DFT results

formula, method, bulk elastic modulus [GPa]
chalcopyrite BeSiAs2, r²SCAN, 84